Calculated properties

- O6 Sr1 Ta3 [R3m, no. 160], tungsten atom occupying a tantalum lattice site, sublattice concentration 1/15: optB88-vdW electronic density of states near the Fermi level (within about 0.4 eV) 0.396 states/eV per atom
- Al1 La1 O6 W1 (11-20) surface [P312, no. 149], 5.1 Å thick film: HISS+SOC computed energy band gap 5.28 eV
- Ga3 In4 Sb7 [I-4m2, no. 119], neutral native gallium interstitial, 28-atom cell, μi = μi(pure element): PET-OMat-S (machine-learned potential) energy of formation 1.16 eV
- Ge11Si [Pm], neutral Ge vacancy (site 3 of 11), 48-atom cell, Si-rich: HSE06 (remark: doubtful: it includes the strain energy of another functional's geometry) energy of formation 3.28 eV
- Ti5Si3 [P63/mcm], Pt substituting for Si, 1 in 12: TM (remark: doubtful: it includes the strain energy of another functional's geometry) ΔE_sub 0.99 eV
- Au1 Ba2 O6 Y1 [Fm-3m, no. 225], neutral yttrium-on-gold antisite, 40-atom supercell: mBEEF (remark: doubtful) computed largest spacing between adjacent energy levels near the Fermi level 2.010 eV
- cubic perovskite BaFeO3, nickel atom occupying an iron lattice site, sublattice concentration 1/7: PBEsol electronic density of states near the Fermi level (within about 0.4 eV) 0.267 states/eV per atom, electron spin polarization in an energy window around EF -28.98 %, total magnetization of the cell 23.42 Bohr magnetons, largest single-site spin moment (m_max) 2.729 Bohr magnetons
- Mo5 Ta1 W4 [P4/mmm, no. 123]: PBEsol bulk modulus B 291 GPa
- Cd1 H1 K2 Sb1 [P21/m, no. 11]: BLYP+D3 computed energy band gap 0.92 eV
- Au1 Ba1 Mg2 (001) surface [Cmcm, no. 63], 4.2 Å thick film: r2SCAN surface energy γ 0.70 J/m2
- As2 Fe4 Y1 [P42/mnm, no. 136]: MACE-MPA-0 (machine-learned potential) (remark: without LO-TO splitting) highest phonon wavenumber at q = 0 (without LO–TO splitting) 227 cm^-1
- Mo1 Ti1 (010) surface [Pmmn, no. 59], 4.7 Å thick film: HSE06 (remark: doubtful: it includes the strain energy of another functional's geometry) surface energy γ 2.65 J/m2
- Co1 Pt8 (100) surface [I4/mmm, no. 139], 4.1 Å thick film: r2SCAN (remark: doubtful) electron spin polarization in an energy window around EF -45.94 %
- Mo3 Ta5 [P4/mmm, no. 123], neutral molybdenum-on-tantalum antisite (site 3 of 3), 32-atom supercell: HSE06 electronic density of states near the Fermi level (within about 0.4 eV) 0.751 states/eV per atom
- Mg5 O7 Zn2 [Immm, no. 71]: PBEsol Hill-averaged shear modulus GH 102.5 GPa, E_Hill 254.9 GPa, Poisson's ratio from the Hill-averaged bulk and shear moduli 0.243
- CsRbMgFeH6 [P3m1]: LDA E_f -0.41 eV per atom
- As5 Ga4 In4 P3 [Pm, no. 6], silicon atom occupying an arsenic lattice site (site 3 of 5), sublattice concentration 1/10: MACE-MPA-0 (machine-learned potential) ΔE_sub 1.30 eV
- C1 Ge1 Si2 [Pmm2, no. 25], neutral germanium-site vacancy (site 2 of 3), 48-atom cell, μi = μi(pure element): HSE06 (remark: doubtful: it includes the strain energy of another functional's geometry) energy of formation -0.50 eV
- Cr1 Mo1, slab model of the (110) surface, about 10 Å thick, with tungsten in place of the outermost chromium: rVV10 electronic density of states near the Fermi level (within about 0.2 eV) 0.900 states/eV per atom
- Pd10 Ta1 V1 [C2/m, no. 12]: BEEF-vdW magnetization M 0.13 μB per atom
- Co1 Si1 Zr1 (100) surface [Pnma, no. 62], 12.8 Å thick film: HSE06 (remark: doubtful: it includes the strain energy of another functional's geometry) surface energy γ 2.44 J/m2
- thortveitite-type calcium pyroarsenate (110) surface [C2/m, no. 12], 11.1 Å thick film: HSE06 (remark: doubtful: the cells may differ in a second way, such as a distortion that only some of them made, so their differences needn't come from the stated change) valence band maximum below the vacuum level 7.77 eV
- ordered Al0.75Ga0.25N [I-42m, no. 121]: MACE-MPA-0 (machine-learned potential) bulk modulus B 191 GPa
- ordered Zr0.5Ti1.5N (010) surface [Amm2, no. 38], 6.9 Å thick film: LDA workfunction 3.63 eV
- Al1 C2 Ge1 Nb4 [P-6m2, no. 187], bismuth atom occupying a germanium lattice site, 11.1% Bi doping: HSE06 electronic density of states near the Fermi level (within about 0.4 eV) 0.316 states/eV per atom
- Rh1 V1 [Cmmm, no. 65]: HSE06 computed energy band gap 0.00 eV
- Hf1 O4 W1, slab model of the (100) surface, film thickness ca. 10 Å, Miller indices {110} in the underlying tetragonal lattice, S substitution at the outermost O positions: PBEsol electronic density of states near the Fermi level (within about 0.2 eV) 0.475 states/eV per atom
- M-type gadolinium tantalate [C2/c, no. 15], tin atom occupying a tantalum lattice site, sublattice concentration 1/4: RS-DDH computed largest spacing between adjacent energy levels near the Fermi level 4.772 eV, computed highest occupied to lowest unoccupied eigenvalue gap 0.544 eV, total magnetization of the cell 27 Bohr magnetons, largest single-site spin moment (m_max) 6.935 Bohr magnetons
- beta-molybdenum diboride [R-3m, no. 166], bromine atom occupying a boron lattice site (site 1 of 2), sublattice concentration 1/16: PBEsol electronic density of states near the Fermi level (within about 0.4 eV) 0.285 states/eV per atom
- Pb6 S2 Se3 Te1 [P-3m1, no. 164], neutral selenium-site vacancy (site 1 of 2), 48-atom cell, μi = μi(pure element): AM05 (remark: doubtful: it includes the strain energy of another functional's geometry) energy of formation 2.27 eV
- n = 2 Ruddlesden–Popper Sr3Ti2O7, bromine atom occupying an oxygen lattice site (site 2 of 3), sublattice concentration 1/14: MACE-MPA-0 (machine-learned potential) ΔE_sub 2.73 eV
- Hf5 N6 Ti1 [P-6m2, no. 187]: r2SCAN electronic density of states near the Fermi level (within about 0.4 eV) 0.242 states/eV per atom